- Cu₂Bi₂O₂SSe (#99): HSE06+D3(BJ) (remark: doubtful: it includes the strain energy of another functional's geometry) E_form -0.8 eV/atom
- IrRu₃Pt₂Ni₂Si₈ (#8): r²SCAN E_form -0.5 eV/atom
- Ti3Ag3S8 (R-3m): N12 E_form -0.7 eV/atom
- InPS₃ (#71): HSE E_form -0.3 eV/atom
- TaV₂W₂Si₁₀ (#139): rMS-RPBEl (remark: doubtful: it includes the strain energy of another functional's geometry) E_form -0.4 eV/atom
- PdSeI2 (P-1): r²SCAN (remark: doubtful: it includes the strain energy of another functional's geometry) E_form -0.3 eV/atom
- SrMgZnSb₂O₈ (#143): optB88-vdW (remark: doubtful: it includes the strain energy of another functional's geometry) E_form -1.8 eV/atom
- Cu₃Ge (#194): r²SCAN E_form 0.0 eV/atom